gas-phase reaction PtBr4 → PtBr3 + Br by a collision-limit estimate on ωB97M-V//PBE0-D3(BJ) (remark: not checked against measurements; the functionals disagree widely; a ground state's spin is unsure) -> common logarithm of an upper bound on the high-pressure-limit rate constant in s⁻¹ at 200 °C 3.6, common logarithm of an upper bound on the high-pressure-limit rate constant in s⁻¹ at 300 °C 5.9, common logarithm of an upper bound on the high-pressure-limit rate constant in s⁻¹ at 400 °C 7.6
amorphous Al2O3 with 7.2 OH per nm², N atom (in C8H25MoN4; bonded to H, 2 C and Mo; donating an H bond to O) of reacted Mo(NMe2)4 (turned into C8H25MoN4 (with H from the slab, on O)), coverage 0.90 per nm² by r²SCAN+rVV10 (remark: one small patch, and a learned potential made the glass; the surface is metastable, as it has a lower form; other products may be lower) -> r(N-H) 1.04 Å, r(N-C) 1.47 Å, r(N-Mo) 2.25 Å, H···acceptor distance of the hydrogen bond donated to O 1.77 Å, height z (z = 0 at the top heavy atom of the adsorbate-free surface) 0.2 Å
interstitial O near the interface of amorphous Al2O3 on amorphous InGa3Zn2O8, 0.9 Å into the amorphous InGa3Zn2O8 from interface 2, bonded to 1 Al + 1 Ga + 1 O at charge +2, bonded to 1 Ga + 1 In + 1 Zn at charge -2 by HSE06 hybrid DFT (remark: one site in one model; this method missed its lab check) -> 17O isotropic hyperfine interaction at the main spin-bearing atom, charge state +1 -37.8 MHz
InGaZnO<sub>4</sub> (amorphous, low density, 4.75 g/cm³), Ga atom (bonded to 4 O; 3.71 Å from the defect) at interstitial H (charge -1; as H on metal; nearest metals Zn at 1.6 Å, Zn at 1.7 Å, Ga at 3.7 Å, In at 3.8 Å and Zn at 3.9 Å) by HSE06 on r²SCAN geometries (remark: such values missed their lab check; a learned potential made the glass; usually not the lowest form at this charge; includes a lasting rearrangement of the glass) -> C_Q (e²qQ/h) of ⁷¹Ga -9.4 MHz